nickel, W on a lattice site (W_Ni) | DFT (PBEsol) | local moment of the impurity atom: -0.2 μB | change in total magnetic moment due to the defect: -5.7 μB
O_i defect in amorphous In-Zn oxide, cation ratio In:Zn = 5:1, at a site where it rests at charge 0 as a peroxide ion, with O bonded to In at 2.19 Å, In at 2.20 Å, In at 2.64 Å, and O bonded to In at 2.13 Å, In at 2.29 Å, Fermi level at the conduction band minimum, against ½O2 | hybrid DFT (HSE06) (remark: a learned potential made the glass; not checked against measurements, and a related check on crystals missed; one site in one model; includes a lasting rearrangement of the glass) | defect formation energy, q = 0: 0.72 eV
EtOH adsorbed on bare θ-TaN(0001), ending in Ta, non-dissociative adsorption, θ = 1.12 nm⁻² | r2SCAN+rVV10 (remark: the surface is metastable, as it has a lower form; at best metastable, as a reacted form is lower in r2SCAN+rVV10) | surface distortion energy: 0.12 eV | ΔE_def of the adsorbate: 0.06 eV | interaction energy between the distorted adsorbate and distorted surface: -1.38 eV | nonlocal dispersion contribution to the adsorption energy: -0.29 eV
gaseous GaCpMe, name: (cyclopentadienyl)(methyl)gallium | ωB97M-V without VV10//ωB97X-D3(BJ) | molecular dipole moment: 0.85 D
amorphous InGaZnO_x (In/Ga/Zn molar ratio 3/1/2), Ga atom (bonded to 5 O at 1.86 to 2.06 Å), melt-quench model no. 3, without defects | r2SCAN with semicore states (remark: such values missed their lab check; a learned potential made the glass) | C_Q (e²qQ/h) of ⁷¹Ga: -18.9 MHz
uncharged aqueous species [Mg(C2O4)(H2O)4], octahedral, singlet, ligand bound by 2 carboxyl O; ligand, in any protonation state: oxalate | ωB97M-V/SMD//B3LYP-D4 with no outer waters | Mg–O(carboxyl) Wiberg bond index: 0.10 | Mg–OH₂ bond order (Wiberg): 0.09
heavily gallium-doped germanium (Fd-3m, 3.12% of sites substituted, 1.4×10²¹ cm⁻³), periodically repeated neutral dopants, lattice constants fixed at the undoped r2SCAN values, no SOC, L-point conduction band edge | LAK on r2SCAN geometries (remark: not checked against measurements) | Fermi level position below the valence band maximum of the undoped host at the same hole concentration with a jellium background: 0.484 eV
m-hafnium oxide, interstitial Ru (Ru_i), μ_tot(q = +2) = 2 μB, μ_tot(q = +1) = 1 μB | DD-r2SCAN (remark: the spin is unsure; such values missed their lab check) | photoluminescence linewidth at 0 K for recombination of a conduction-band electron with the defect in charge state +2: 0.52 eV
CCCC_ad → 2 C2_ad on Co/Si-terminated CoSi(100) | rev-vdW-DF2 (remark: this method missed its lab check) | forward activation barrier from the adsorbed reactant: 0.97 eV
6-atom Al cluster on hydroxylated α-Al2O3(0001), with 15.3 bridging OH per nm² | r2SCAN+rVV10 (remark: this method missed its lab check; reactions weren't searched for, so a lower one may exist) | relative energy of the surface-bond-cleaving geometry versus the lowest-lying intact geometry: -1.19 eV
fluorinated β-phase Ga2O3(010) with 11.6 F per square nanometre, ligand transfer F* + Si(CH3)4 → CH3* + SiF(CH3)3, which hands CH3 to a top Ga atom (originally bonded to 3 F and 2 O), cell area 1.37 nm² | r2SCAN+rVV10 (remark: this method missed its lab check on barriers; a lower path may exist; the surface is metastable, as it has a lower form) | forward activation barrier starting from the adsorbed reactant: 0.65 eV | TS energy relative to separated reactants: -0.19 eV | reverse activation barrier relative to the adsorbed products: 1.31 eV
gas-phase dissociative ionization e⁻ + MgCl(NHMe) → MgCl⁺ + NHMe + 2 e⁻ | r2SCAN-D4//ωB97X-D3(BJ) (remark: not checked against measurements) | thermodynamic threshold (T = 0 K): 10.63 eV